Simulation summary

Task: estimate the r2SCAN+rVV10 result for a surface C atom (bonded to 3 H, and to B of the adsorbate; 0.5 Å below the adsorbate-free surface's top heavy atom) beside reacted BH3 (turned into CH6B (with CH3 from the slab, on Si)) on SiO₂(101) (α-cristobalite, OSiMe3: 2.4 nm⁻², OH: 2.4 nm⁻²) (coverage = 0.61/nm2) (remark: one of several forms of this termination; other products may be lower).
Answer: bond distance R(C–H) 1.09 Å and distance from surface C to the bonded B atom of the adsorbate 1.60 Å

Q: What does r2SCAN+rVV10 give for a C atom (in C2H5Al; bonded to 3 H and Al) of reacted AlMe2Cl (split into C2H5Al (on Ta), H (on Ta) and Cl (on Ta)) on clean Ta(110) (coverage = 0.81/nm2) (remark: other products may be lower)?
A: The bond distance R(C–H) is 1.09 Å, the bond distance R(C–Al) is 1.95 Å and the height above the topmost non-hydrogen atom of the adsorbate-free surface is 4.2 Å.

Q: What does r2SCAN+rVV10 give for a C atom (in C2H5S; bonded to 2 H, C and S) of reacted EtSH (split into C2H5S (on Ti) and H (on Ti)) on clean Ti(0001) (coverage = 0.84/nm2) (remark: other products may be lower)?
A: The bond distance R(C–H) is 1.09 Å, the carbon–carbon bond length is 1.51 Å, the bond distance R(C–S) is 1.85 Å and the height above the topmost non-hydrogen atom of the adsorbate-free surface is 3.4 Å.

Task: estimate the r2SCAN+rVV10 result for a C atom (bonded to 3 H and C; one of 2 alike) of intact adsorbed iPrOH on hydroxylated monoclinic HfO2(001), with 7.6 bridging OH per nm² (coverage 0.95 per nm²).
Answer: bond distance R(C–H) 1.09 Å, carbon–carbon bond length 1.51 Å and height above the topmost non-hydrogen atom of the adsorbate-free surface 3.0 Å

Q: What does r2SCAN+rVV10 give for a C atom (in CH3O; bonded to 3 H and O) of the adsorbed product of the step MeOH → OMe* + H* (MeOH dissociates at a bond to H) on W(110) with half a monolayer of O adsorbed at three-fold hollows in a (2×1) pattern (coverage = 0.88/nm2) (remark: the product may have lower forms)?
A: The bond distance R(C–H) is 1.09 Å, the bond distance R(C–O) is 1.45 Å and the height above the topmost non-hydrogen atom of the adsorbate-free surface is 1.7 Å.

Q: What does r2SCAN+rVV10 give for a C atom (in C5H7CuO2; bonded to 3 H and C; one of 2 alike) of the adsorbed product of the step Si-H* + Cu(acac)2 → Si-Cu(acac)* + Hacac on Si(100)-(2×1):H with H–Si–Si–H dimers (coverage = 0.85/nm2) (remark: the product may have lower forms)?
A: The bond distance R(C–H) is 1.09 Å, the carbon–carbon bond length is 1.50 Å and the height above the topmost non-hydrogen atom of the adsorbate-free surface is 3.8 Å.

Q: What does r2SCAN+rVV10 give for a C atom (bonded to H, 2 C and Pt) of intact adsorbed Pt(MeCp)Me3 on Ru(0001), with a quarter layer of O in hcp hollows (2×2) (coverage 0.99 per nm²) (remark: partly dissociated, with a bond stretched by over 18%)?
A: The bond distance R(C–H) is 1.09 Å, the shortest C-C bond distance is 1.45 Å, the C-C bond length (max) is 1.49 Å, the bond distance R(C–Pt) is 2.22 Å and the height above the topmost non-hydrogen atom of the adsorbate-free surface is 2.0 Å.

Q: What does r2SCAN+rVV10 give for a C atom (in a molecule with no bond to the surface; bonded to H, N and 2 C; one of 2 alike) of intact adsorbed SiH3(NiPr2) on clean Ir(111) (coverage = 0.98/nm2) (remark: at best metastable, as a reacted form is lower)?
A: The bond distance R(C–H) is 1.11 Å, the bond distance R(C–N) is 1.47 Å, the carbon–carbon bond length is 1.52 Å and the height above the topmost non-hydrogen atom of the adsorbate-free surface is 3.4 Å.